[r²SCAN+U] CrFeRb2F6 in I4/mmm, tetragonal: average volume per atom = 15.1 Å3/atom
[r2SCAN meta-GGA] K3TeO4F in P-43m, cubic: average volume per atom = 20.2 Å3/atom
[r²SCAN+rVV10] ZnNaKCl4 in P21/m, monoclinic: average volume per atom = 25.5 Å3/atom
[r2SCAN meta-GGA] PtCuO3 in Cmmm, orthorhombic: average volume per atom = 10.8 Å3/atom